compound  symmetry  system  theory  remark  result
ZnHgSTe  Pmm2  +1.5% shear strain between [100] and [001]  DFT (LDA)  -  E(ε) − E(0) 0.529 meV/atom; shearing stress 0.447 GPa
orthorhombic InBAsP  Pmn2<sub>1</sub>  under biaxial strain of -1.6% in the (001) plane  DFT (PBEsol)  -  E(ε) − E(0) 4.932 meV/atom; mean in-plane stress (negative in compression) -2.644 GPa
SnSiO4  Cmmm  -1.5% biaxial strain in the (001) plane, other dimensions held  rigid-ion Morse (force field)  -  E(ε) − E(0) 9.071 meV/atom; mean in-plane stress (negative in compression) -9.959 GPa
trigonal Y<sub>2</sub>InN<sub>3</sub>  P-3m1  uniaxial strain ε = +2% along [0001]  PET-OMAD-S (machine-learned potential)  -  E(ε) − E(0) 4.366 meV/atom; uniaxial normal stress (compression negative) 5.190 GPa
monoclinic Li<sub>3</sub>SbNi<sub>2</sub>O<sub>6</sub>  C2/c  +1.5% biaxial strain in (100), no Poisson relaxation  PET-OMat-S (machine-learned potential)  -  E(ε) − E(0) 4.130 meV/atom; mean in-plane stress (negative in compression) 4.320 GPa
CdHgS2  R3m  +0.5% uniaxial strain along [11-20]  WC  -  E(ε) − E(0) 0.102 meV/atom; uniaxial normal stress (compression negative) 0.250 GPa
monoclinic Hf<sub>3</sub>ZrCN<sub>3</sub>  Pm  uniaxial strain ε = +2.4% along [100]  PET-OMAD-S (machine-learned potential)  -  E(ε) − E(0) 8.846 meV/atom; uniaxial normal stress (compression negative) 10.12 GPa
trigonal Cd<sub>3</sub>SeTe<sub>2</sub>  P3m1  uniaxial strain ε = -3.6% along [0001]  DFT (LDA)  -  E(ε) − E(0) 7.212 meV/atom; uniaxial normal stress (compression negative) -1.931 GPa
hexagonal Na<sub>2</sub>LiSbO<sub>4</sub>  P-6m2  under biaxial strain of -0.5% in the (0001) plane  MACE-MPA-0 (machine-learned potential)  -  E(ε) − E(0) 0.360 meV/atom; mean in-plane stress (negative in compression) -0.872 GPa
SiGe3N4O2  P1  +1.6% uniaxial strain along [010], other dimensions held  DFT (PBE)  -  E(ε) − E(0) 1.846 meV/atom; uniaxial normal stress (compression negative) 2.996 GPa
AlF3  Pm-3m  +3% uniaxial strain along [001]  DFT (PBEsol)  -  E(ε) − E(0) 8.384 meV/atom; uniaxial normal stress (compression negative) 8.014 GPa
rock-salt sodium fluoride  Fm-3m  under biaxial strain of -2% in the (001) plane  DFT (PBE)  -  E(ε) − E(0) 3.745 meV/atom; mean in-plane stress (negative in compression) -2.357 GPa
PbSnSe2  R-3m  +3.6% uniaxial strain along [11-20]  DFT (PBEsol)  -  E(ε) − E(0) 6.415 meV/atom; uniaxial normal stress (compression negative) 2.113 GPa
InGaNAs  P3m1  +3.6% uniaxial strain along [1-100]  revTPSS  doubtful: it includes the strain energy of another functional's geometry  E(ε) − E(0) 3.851 meV/atom
Ge3Si2C  Imm2  +3% uniaxial strain along [001]  SevenNet-0 (machine-learned potential)  doubtful: it relaxed to a cell whose proportions differ from the given one's by over 8%  E(ε) − E(0) 2.986 meV/atom; uniaxial normal stress (compression negative) 1.808 GPa
tetragonal Ti<sub>2</sub>Ta<sub>2</sub>NbCo<sub>5</sub>  P4/mmm  +3% biaxial strain in (110), no Poisson relaxation  DFT (PBE)  doubtful  E(ε) − E(0) 30.26 meV/atom
CsCl-type CsH  Pm-3m  +0.75% shear strain between [110] and [001]  DFT (LDA)  -  E(ε) − E(0) 0.040 meV/atom; shearing stress 0.071 GPa
CrMoB8  C2/m  +2% biaxial strain in the (010) plane  PET-OMat-S (machine-learned potential)  -  E(ε) − E(0) 13.86 meV/atom; mean in-plane stress (negative in compression) 13.36 GPa
tetragonal ZrCuSi<sub>2</sub>  P4/nmm  under biaxial strain of -1% in the (001) plane  PET-MAD-S 1.6 (machine-learned potential)  -  E(ε) − E(0) 2.195 meV/atom; mean in-plane stress (negative in compression) -2.334 GPa
monoclinic Mg<sub>4</sub>ZrSnO<sub>8</sub>  P2/m  +4.5% biaxial strain in (001), no Poisson relaxation  DFT (PBEsol)  -  E(ε) − E(0) 41.15 meV/atom; mean in-plane stress (negative in compression) 11.84 GPa
orthorhombic Li<sub>2</sub>In<sub>3</sub>Sn<sub>2</sub>Pb  Pmmm  under biaxial strain of +1.5% in the (001) plane  DFT (PBEsol)  doubtful: it includes the strain energy of another functional's geometry  E(ε) − E(0) 2.168 meV/atom
trigonal In<sub>2</sub>GaP<sub>3</sub>  P3m1  under biaxial strain of +1% in the (0001) plane  DFT (PBE)  -  E(ε) − E(0) 1.838 meV/atom; mean in-plane stress (negative in compression) 1.307 GPa
tetragonal Th<sub>3</sub>Al<sub>2</sub>  P4/mbm  under biaxial strain of +3% in the (001) plane  PET-MAD-S 1.6 (machine-learned potential)  -  E(ε) − E(0) 5.411 meV/atom; mean in-plane stress (negative in compression) 1.475 GPa
tetragonal RuCu<sub>2</sub>Al<sub>6</sub>  I4/mmm  under biaxial strain of +1.5% in the (001) plane  PET-OMAD-S (machine-learned potential)  -  E(ε) − E(0) 3.313 meV/atom; mean in-plane stress (negative in compression) 2.194 GPa